Calculated properties

optB88-vdW//r²SCAN+rVV10 run on methylated amorphous SiO2 with 2.8 Si-CH3/nm² and 1.4 OH/nm² (model of SiOCH), reaction Si(OH)(OtBu)3 → C12H27O4Si* + H* (by O-H scission, opening one of the surface's Si-O bonds; Si(OH)(OtBu)3 = tris(tert-butoxy)(hydroxy)silane), lateral cell area: 1.45 nm² (remark: r2SCAN+rVV10 missed its lab check on barriers; a lower path may exist; one patch of a glass that a learned potential made; the slab may have a lower form) finished: activation barrier (from the adsorbed state) = 1.52 eV, transition-state energy (relative to the separated reactants) = 0.16 eV
rev-vdW-DF2//r²SCAN+rVV10 run on Cl-covered Si(001)-2×1 with rebonded SB steps, reaction SiCl2(g) + Cl* → SiCl3* (insertion in a surface bond) at a surface Si atom that is rebonded to a step, 4.73 nm² cell (remark: not checked against measurements) finished: activation barrier (from the adsorbed state) = 0.59 eV, transition-state energy (relative to the separated reactants) = -0.01 eV, reverse barrier = 1.70 eV, overall barrier (largest rise from any state to a later one) = 0.59 eV